* Ti2SnP (P63/mmc): PET-OMat-S (machine-learned potential) elastic constant C44 87.11 GPa, Poisson's ratio (Hill average) 0.294, longitudinal speed of sound in a polycrystal 5.519 km/s, transverse speed of sound in a polycrystal 2.982 km/s, elastic Debye temperature 377.2 K